Calculated properties

At the DFT-r2SCAN level, La2AlO4 (space group P63/mmc) shows a theoretical density of 6.00 g/cm³, an energy above the lowest-energy combination of other phases of 311 meV/atom, a cohesive energy per atom of 6.45 eV per atom and a N(E_F) of 0.23 per eV per atom.
According to r2SCAN+rVV10, SiAs2S5 (space group R-3m) has a theoretical density of 3.59 g/cm³, an energy above the lowest-energy combination of other phases of 151 meV/atom, a cohesive energy per atom of 3.53 eV per atom and a N(E_F) of 0.08 per eV per atom.
According to DFT-r2SCAN, ZnCr5N4 (space group Cmcm) has a theoretical density of 6.28 g/cm³, an energy above the lowest-energy combination of other phases of 42 meV/atom, a cohesive energy per atom of 4.47 eV per atom and a N(E_F) of 0.22 per eV per atom.
According to r2SCAN+rVV10, LaMg2AsS5 (space group P-1) has a theoretical density of 3.59 g/cm³, an energy above the lowest-energy combination of other phases of 95 meV/atom and a cohesive energy per atom of 4.35 eV per atom.
According to r2SCAN+rVV10, CoBi2Te5 (space group P-1) has a theoretical density of 7.49 g/cm³, an energy above the lowest-energy combination of other phases of 36 meV/atom, a cohesive energy per atom of 3.03 eV per atom and a N(E_F) of 0.22 per eV per atom.
According to DFT-r2SCAN, RuFe (space group R-3m) has a theoretical density of 10.05 g/cm³, an energy above the lowest-energy combination of other phases of 154 meV/atom, a cohesive energy per atom of 5.33 eV per atom and a N(E_F) of 0.82 per eV per atom.
At the DFT-r2SCAN level, ZnIn2GeN4 (space group Pmn21) shows a theoretical density of 6.58 g/cm³, an energy above the lowest-energy combination of other phases of 22 meV/atom and a cohesive energy per atom of 3.86 eV per atom.
At the r2SCAN+rVV10 level, Bi2Au2SrCs2 (space group I4_1/amd) shows a theoretical density of 7.12 g/cm³, an energy above the lowest-energy combination of other phases of 208 meV/atom, a cohesive energy per atom of 2.77 eV per atom and a N(E_F) of 0.16 per eV per atom.
According to DFT-r2SCAN, ZnCr4N3 (space group C2/m) has a theoretical density of 6.32 g/cm³, a cohesive energy per atom of 4.34 eV per atom and a N(E_F) of 0.307 per eV per atom.
At the DFT-r2SCAN level, Mn3MoN4 (space group C2/m) shows a theoretical density of 6.84 g/cm³, an energy above the lowest-energy combination of other phases of 10 meV/atom, a cohesive energy per atom of 4.92 eV per atom and a N(E_F) of 0.16 per eV per atom.
At the r2SCAN+rVV10 level, ZnNiAsBr (space group I4/mmm) shows a theoretical density of 5.17 g/cm³, an energy above the lowest-energy combination of other phases of 245 meV/atom, a cohesive energy per atom of 3.10 eV per atom and a N(E_F) of 0.31 per eV per atom.
At the DFT-r2SCAN level, MgNb2N4 (space group P-3m1) shows a theoretical density of 5.06 g/cm³, an energy above the lowest-energy combination of other phases of 149 meV/atom and a cohesive energy per atom of 5.86 eV per atom.
At the r2SCAN+rVV10 level, Zn3ZrS5 (space group P63/mmc) shows a theoretical density of 3.89 g/cm³, an energy above the lowest-energy combination of other phases of 175 meV/atom, a cohesive energy per atom of 4.01 eV per atom and a N(E_F) of 0.15 per eV per atom.
At the DFT-r2SCAN level, Bi2MnCa (space group P4/nmm) shows a theoretical density of 7.53 g/cm³, an energy above the lowest-energy combination of other phases of -13 meV/atom, a cohesive energy per atom of 2.98 eV per atom and a N(E_F) of 0.23 per eV per atom.
According to r2SCAN+rVV10, NbTaS4 (space group Pmma) has a theoretical density of 5.68 g/cm³ and an energy above the lowest-energy combination of other phases of -6 meV/atom.
At the r2SCAN+rVV10 level, V3Rh5O16 (space group Cmmm) shows a theoretical density of 6.36 g/cm³, an energy above the lowest-energy combination of other phases of 33 meV/atom, a cohesive energy per atom of 5.37 eV per atom and a N(E_F) of 0.36 per eV per atom.
According to r2SCAN+U, CuLiO2 (space group P2_1/c) has a theoretical density of 4.76 g/cm³ and an energy above the lowest-energy combination of other phases of -33 meV/atom.
According to DFT-r2SCAN, NbTaO4 (space group Pc) has a theoretical density of 7.99 g/cm³, an energy above the lowest-energy combination of other phases of 48 meV/atom and a cohesive energy per atom of 7.12 eV per atom.
According to r2SCAN+rVV10, Sc2Si2N4Se (space group R-3m) has a theoretical density of 4.32 g/cm³, an energy above the lowest-energy combination of other phases of 390 meV/atom and a cohesive energy per atom of 5.78 eV per atom.
At the r2SCAN+rVV10 level, AlCO4 (space group P-1) shows a theoretical density of 2.37 g/cm³, an energy above the lowest-energy combination of other phases of 79 meV/atom and a cohesive energy per atom of 5.83 eV per atom.
According to DFT-r2SCAN, cubic spinel zinc thioaluminate has a theoretical density of 3.27 g/cm³, an energy above the lowest-energy combination of other phases of -27 meV/atom and a cohesive energy per atom of 4.13 eV per atom. In experiments on it, the density is 3.306 g/cm³ (spinel, X-ray density).
According to r2SCAN+rVV10, TiZrZn2Te6 (space group C2/m) has a theoretical density of 5.68 g/cm³, an energy above the lowest-energy combination of other phases of 120 meV/atom, a cohesive energy per atom of 3.59 eV per atom and a N(E_F) of 0.07 per eV per atom.
According to DFT-r2SCAN, Cu7O3 (space group R-3) has a theoretical density of 6.61 g/cm³, an energy above the lowest-energy combination of other phases of 58 meV/atom and a cohesive energy per atom of 3.98 eV per atom.
At the DFT-r2SCAN level, Ni4VTi5 (space group P4/m) (spin polarization neglected) shows a theoretical density of 6.40 g/cm³, a cohesive energy per atom of 4.97 eV per atom and a N(E_F) of 0.779 per eV per atom.
At the DFT-r2SCAN level, calcium metagermanate (space group C2/c) shows a theoretical density of 3.98 g/cm³ and a cohesive energy per atom of 5.42 eV per atom. In the lab, CaGeO3 (perovskite, Pnma) shows a density of 5.17 g/cm³.
According to r2SCAN+U, Au2Mn2O5 (space group C2) has a theoretical density of 8.71 g/cm³ and an energy above the lowest-energy combination of other phases of 26 meV/atom.
At the DFT-r2SCAN level, RhCo3Si2 (space group P2_1/m) shows a theoretical density of 8.28 g/cm³, an energy above the lowest-energy combination of other phases of 56 meV/atom, a cohesive energy per atom of 5.22 eV per atom and a N(E_F) of 0.49 per eV per atom.
According to r2SCAN+rVV10, GaNiTe2 (space group I4/mmm) has a theoretical density of 6.95 g/cm³, an energy above the lowest-energy combination of other phases of 226 meV/atom, a cohesive energy per atom of 3.35 eV per atom and a N(E_F) of 0.43 per eV per atom.
At the DFT-r2SCAN level, Pd3Fe2 (space group Cmcm) shows a theoretical density of 10.10 g/cm³, an energy above the lowest-energy combination of other phases of 33 meV/atom, a cohesive energy per atom of 4.44 eV per atom and a N(E_F) of 0.52 per eV per atom.
According to DFT-r2SCAN, ZrAlLaO5 (space group P4/nmm) has a theoretical density of 5.59 g/cm³, an energy above the lowest-energy combination of other phases of 206 meV/atom and a cohesive energy per atom of 6.88 eV per atom.
According to DFT-r2SCAN, SrGe2Si2O7 (space group R-3) has a theoretical density of 3.90 g/cm³, an energy above the lowest-energy combination of other phases of 11 meV/atom and a cohesive energy per atom of 5.79 eV per atom.
According to DFT-r2SCAN, ZrGdO4 (space group P-1) has a theoretical density of 7.01 g/cm³, an energy above the lowest-energy combination of other phases of 88 meV/atom and a cohesive energy per atom of 6.88 eV per atom.